When RuIrO4 (I41md) is calculated with SevenNet-0 (machine-learned potential), the atomic volume is 10.9 Å³/atom. When orthorhombic GaO (No. 71) is calculated with PBEsol, the atomic volume is 13.4 Å³/atom. We ran PET-OMAD-S (machine-learned potential) on orthorhombic W₂Nb (No. 65) and found that its atomic volume is 16.2 Å³/atom. When MgZn2WN4 (I-42m) is calculated with r2SCAN, the atomic volume is 12.4 Å³/atom.